First-principles data

HSE gives the (001) surface of orthorhombic Pb$_3$SeTe$_2$ (space group Immm, no. 71) (6.7 Å thick) a theoretical band gap of 0.00 eV. GGA-PBEsol gives a thin (110)-oriented layer of LaAlGe (lanthanum aluminum germanide) (thickness: approx. 8 Å) a density of states within about 0.2 eV of the Fermi level of 0.500 states/eV per atom. HSE gives the point defect I$_{S}$ (next to 2 Hg, 1 Mg and 1 Zn) in monoclinic Mg$_2$Hg$_2$ZnS$_5$ (space group Cm, no. 8) (1/15 substitution) (remark: doubtful: it includes the strain energy of another functional's geometry) a substitution energy of 1.54 eV. GGA-PBEsol gives the (10$\bar{1}$0) surface of hexagonal Ti$_2$CoGa$_3$ (space group P6$_3$/mmc, no. 194) (8.7 Å thick) a surface energy of 1.63 J/m2. BEEF-vdW predicts that the point defect Hg$_{Cd}^{0}$ (site 3 of 4) in monoclinic Cd$_4$Hg$_3$ZnS$_8$ (space group Pm, no. 6) (pure-element reservoirs, 32-atom supercell) (remark: doubtful: it includes the strain energy of another functional's geometry) has a formation energy of 1.32 eV. HSE predicts that Sc5Te3 (space group P63/mcm) has a density of states within about 0.4 eV of the Fermi level of 0.613 states/eV per atom, a shear modulus (Hill average) of 34.22 GPa, a Young's modulus (Hill average) of 89.23 GPa, an elastic constant C11 of 130.1 GPa, an elastic constant C12 of 65.72 GPa and an elastic constant C13 of 33.39 GPa. GGA-PBEsol gives the (11$\bar{2}$0) surface of NiAs-type titanium monosulfide (4.8 Å thick) a theoretical band gap of 0.00 eV. DFT-LDA gives the point defect Br$_{Se}$ in rock-salt lead selenide (space group Fm$\bar{3}$m, no. 225) (1/16 substitution) (remark: doubtful: it includes the strain energy of another functional's geometry) a substitution energy of -0.51 eV. MGGAC predicts that an atomically thin sheet of rhombohedral CdAt$_2$ (space group R$\bar{3}$m, no. 166) (2 layers thick) has an ionization energy of 6.38 eV. r²SCAN gives the (110) surface of monoclinic Ti$_2$GeO$_6$ (space group C2/c, no. 15) (7.7 Å thick) an electron affinity of 4.29 eV. r²SCAN+rVV10+SOC gives In2GaAs2Sb (space group I-4m2) (remark: doubtful: it includes the strain energy of another functional's geometry) a formation energy of -0.27 eV/atom. PET-MAD-S 1.6 (machine-learned potential) predicts that the (110) surface of tetragonal Y$_4$AgAl$_3$ (space group P4/mmm, no. 123) (10.0 Å thick) has a surface energy of 1.16 J/m2.